Calculated properties

With HSE06, we obtain for KLaZr2O6 [I-42m] a calculated energy band gap of 5.45 eV.
With GLLB-SC, we obtain for Zr2N2O [I4/mmm] (at a pressure of 1.5 GPa) a calculated energy band gap of 3.42 eV.
With LDA, we obtain for Bi2Sc4SeTe8 [Cm] a calculated energy band gap of 0.64 eV.
Calculations on GeSi3C4 [Pmm2] (at a pressure of 4 GPa) with r2SCAN yield a calculated energy band gap of 0.00 eV.
With GW (G₀W₀@PBEsol), we obtain for zinc-blende GaP [F-43m] a calculated energy band gap of 2.07 eV. Experiment gives it a band gap of 2.26 eV (approximate).
With HSE06, we obtain for ScAlN2 [P3m1] (+1.5% uniaxial strain along [0001], other dimensions held) a calculated energy band gap of 4.39 eV.
With PBEsol, we obtain for K2As4S7 [C2/c] (keeping the K2Sb4S7 lattice) a calculated energy band gap of 1.72 eV.
Calculations on Si2C3 [Imma] (at a pressure of 9 GPa) with PBEsol yield a calculated energy band gap of 0.00 eV.